Simulation summary

According to DFT-r2SCAN, an O atom (bonded to 1 In and 3 Zn; 3.86 Å from the defect) at an O vacancy holding one H (charge +1; as H on metal; the missing O was bonded to 1 In and 3 Zn; nearest metals Zn at 1.9 Å, Zn at 1.9 Å, Zn at 2.3 Å, In at 2.4 Å and Ga at 3.6 Å) in InGaZnO4 quenched into the amorphous state at 270 K ps⁻¹ (remark: not checked against measurements; a learned potential made the glass; without the cell's charged background, about 0.2 eV higher per unit of positive charge; with the core hole its sign may differ) has an O 1s XPS binding energy shift (initial-state approximation) referenced to the mean of all O sites in the defect-free film of -0.20 eV and an initial-state contribution to the O 1s binding energy shift, referenced to the same atom with no defect present of 0.13 eV.
At the DFT-r2SCAN level, an O atom (bonded to 2 Ga and 1 Zn; 2.43 Å from the defect) at an O vacancy holding one H (charge -1; as H on metal; the missing O was bonded to 2 In, 1 Ga and 1 Zn; nearest metals In at 2.0 Å, In at 2.2 Å, Ga at 2.2 Å, Zn at 2.3 Å and Ga at 3.5 Å) in amorphous phase of In-Ga-Zn-O with 1:3:2 cation stoichiometry (remark: not checked against measurements; a learned potential made the glass; metals trap two of the electrons, and in HSE06 such forms are almost never as stable as charge +1; without the cell's charged background, about 0.2 eV higher per unit of positive charge; with the core hole its sign may differ) shows an O 1s XPS binding energy shift (initial-state approximation) referenced to the mean of all O sites in the defect-free film of 0.12 eV and an initial-state contribution to the O 1s binding energy shift, referenced to the same atom with no defect present of 0.40 eV.
According to DFT-r2SCAN, an O atom (bonded to 4 In; 3.53 Å from the defect) at an O vacancy (charge 0; the missing O was bonded to 2 In and 2 Zn; nearest metals Zn at 1.7 Å, Zn at 1.8 Å, In at 2.4 Å, In at 2.7 Å and Zn at 2.7 Å) in amorphous phase of In-Ga-Zn-O with 5:1:3 cation stoichiometry (remark: not checked against measurements; a learned potential made the glass; with the core hole its sign may differ) has an O 1s XPS binding energy shift (initial-state approximation) referenced to the mean of all O sites in the defect-free film of -0.01 eV and an initial-state contribution to the O 1s binding energy shift, referenced to the same atom with no defect present of 0.02 eV.
At the DFT-r2SCAN level, an O atom (bonded to 1 Ga and 2 Zn; 3.46 Å from the defect) at interstitial H (charge +1; as a hydroxyl; nearest metals Zn at 2.3 Å, Ga at 2.4 Å, Ga at 2.7 Å, Zn at 2.9 Å and Zn at 3.1 Å) in amorphous phase of In-Ga-Zn-O with 1:1:2 cation stoichiometry (remark: not checked against measurements; a learned potential made the glass; includes a lasting rearrangement of the glass; without the cell's charged background, about 0.2 eV higher per unit of positive charge; with the core hole its sign may differ) shows an O 1s XPS binding energy shift (initial-state approximation) referenced to the mean of all O sites in the defect-free film of 0.06 eV and an initial-state contribution to the O 1s binding energy shift, referenced to the same atom with no defect present of 0.25 eV.